Computed values

| formula | symmetry | functional | result | lab value |
|---|---|---|---|---|
| SnCl3F | C222_1 | r²SCAN+rVV10 | density 2.92 g/cm³; energy above competing phases 14 meV/atom; cohesive energy 3.22 eV/atom | - |
| CrInCu2Se4 | Pm | r²SCAN | density 6.12 g/cm³; energy above competing phases 103 meV/atom; cohesive energy 3.46 eV/atom | - |
| Sb5Te4 | P-3m1 | r²SCAN | density 6.40 g/cm³; energy above competing phases 63 meV/atom; cohesive energy 2.45 eV/atom; states at Fermi level 0.48 per eV per atom | - |
| SnPtS | R3 | vdW-DF3-opt2 | density 9.81 g/cm³; energy above competing phases -106 meV/atom | SnPtS (orthorhombic): density = 10.06 g/cm³ (X-ray density) |
| AlGaLi | Cmmm | PBEsol | density 3.68 g/cm³; states at Fermi level 0.28 per eV per atom | - |
| rocksalt strontium selenide | - | optB86b-vdW | density 4.56 g/cm³; energy above competing phases -468 meV/atom | density = 4.54 g/cm³ |
| LiSn | I4/mmm | r²SCAN | density 5.15 g/cm³; cohesive energy 2.72 eV/atom; states at Fermi level 0.357 per eV per atom | - |
| CrInRb2I6 | P-1 | r²SCAN | density 4.39 g/cm³; energy above competing phases 38 meV/atom; cohesive energy 2.53 eV/atom | - |
| GaZr3 | Pnma | PBE | density 6.57 g/cm³; energy above competing phases 89 meV/atom; cohesive energy 5.57 eV/atom; states at Fermi level 1.22 per eV per atom | - |
| Zr2PSe2 | R-3m | r²SCAN+rVV10 | density 5.50 g/cm³; energy above competing phases 5 meV/atom; cohesive energy 5.75 eV/atom; states at Fermi level 0.30 per eV per atom | - |
| Cs2PtSn2 | Cmmm | r²SCAN+rVV10 | density 5.98 g/cm³; energy above competing phases 105 meV/atom; cohesive energy 3.29 eV/atom; states at Fermi level 0.46 per eV per atom | - |
| WLaLiH9 | P-6m2 | PBEsol | density 6.03 g/cm³; states at Fermi level 0.40 per eV per atom | - |